DFT results

Formula; Space group; Theory; Theoretical minimum vertical band gap [eV]
InGa2N3; P3m1; GW (G0W0@PBE); 0.946